RPBE//rev-vdW-DF2 predicts that Ru(CH2CHCH2)2(cod) adsorbed on Ru(0001) precovered with 1.9 CH2CHCH2 per nm² (1.59 nm² cell, cod: 1,5-cyclooctadiene) (remark: the same calculation in rev-vdW-DF2 missed its lab check on clean surfaces; it may split as it lands) has an E_ads − E_ads(clean surface), positive if weaker of 0.24 eV.
r2SCAN-D4//ωB97X-D3(BJ) gives the gas-phase dissociative electron attachment e⁻ + Zr(tBu)(OMe)3 → Zr(OMe)3 + tBu⁻ (remark: not checked against measurements) a thermochemical threshold Eth(0 K) of 2.56 eV.
rev-vdW-DF2//r2SCAN+rVV10 predicts that the reaction Zr* + F* + Zn(C2H5)2(g) → Zr(C2H5)* + ZnF(C2H5)(g) at a top Zr atom (originally bonded to 6 F; already out on the surface, 6.4 Å from its lattice site) on m-ZrO2(-111) fluorinated to 18.0 F per nm² (on a reconstructed surface, cell area 1.33 nm²) (remark: not checked against measurements; includes a rearrangement of the surface; the surface has many rebuilt forms, and lower ones may exist; the surface is metastable, as it has a lower form) has a reaction energy ΔE for taking up the ligand of 1.41 eV.
LAK on r2SCAN geometries predicts that an O atom (bonded to 1 In, 1 Ga and 1 Zn; to 1 In, 1 Ga and 2 Zn without the defect; 2.65 Å from the defect) at two interstitial H from a split H2 (charge 0; as one H on metal and a hydroxyl; the metals nearest to either H are Zn at 1.6 Å, Zn at 1.9 Å, Ga at 2.3 Å, Zn at 2.5 Å and In at 2.7 Å) in amorphous In-Ga-Zn oxide (In:Ga:Zn = 3:1:2) (remark: such values missed their lab check; a learned potential made the glass; includes a lasting rearrangement of the glass) has an oxygen-17 quadrupolar coupling C_Q of 4.91 MHz.
PBEsol on r2SCAN geometries gives vacancy-assisted Ag migration in IrO2 (space group P42/mnm) (replacing iridium, with an iridium-site vacancy as its partner) (remark: the same calculation in r2SCAN missed its lab check; a structure wasn't relaxed in its final electronic state) a Q at fixed vacancy concentration of 4.50 eV.
r2SCAN+rVV10 on rev-vdW-DF2 geometries gives an ordered monolayer of the phosphonic acid C12H27O3P (R-PO(OH)2 → RPO3H* + H*, R = dodecyl, H* on a surface anion) on clean hexagonal La2O3(0001) (surface density 4.99 molecules per nm², 2 in each cell) (remark: not checked against measurements; protons moved, so the layer isn't quite the equation's product; includes a rearrangement of the surface) an average reaction energy per adsorbate (uncoated surface and gas as reference, negative = favourable) of -3.65 eV.
HSE06 ΔSCF on r2SCAN geometries predicts that an In atom (neighbours O at 2.08, 2.08, 2.12, 2.16 and 2.23 Å; nearest metal Ga at 3.08 Å; 2.07 Å from the defect) at an O vacancy (charge +2; the missing O was bonded to 2 In and 1 Ga; nearest metals In at 2.1 Å, In at 2.4 Å, Ga at 2.8 Å, Ga at 3.1 Å and Zn at 3.3 Å) in a-InGaZnO (In:Ga:Zn = 2:3:1) (remark: not checked against measurements; a learned potential made the glass; includes a lasting rearrangement of the glass; without the cell's charged background, about 0.2 eV higher per unit of positive charge) has an In 3d binding energy relative to the average for indium in the defect-free film of 0.22 eV.
r2SCAN+rVV10 gives a gain peak (mostly the antisymmetric C-H stretch of CH3 bonded to Si) in the infrared difference spectrum (after less before, reacting groups only, field normal to the surface, 20 cm-1 line width) of the step N-H* + SiMe3(NMe2) → N-SiMe3* + HNMe2 on amorphous Si3N4 slab bearing 4.3 NH2 and 4.3 NH per square nanometer of surface (simulation cell of 1.2 nm²) (remark: such values missed their lab check in r2SCAN+rVV10; one small patch, and a learned potential made the glass; the product may have lower forms) a harmonic frequency of 3077 cm^-1.